Simulation summary

CuPt-ordered In0.5Al0.5P (R3m), -1% strain applied along the [0001] axis
functional: GFN1-xTB (tight binding)
atomic volume: 23.7 Å^3/atom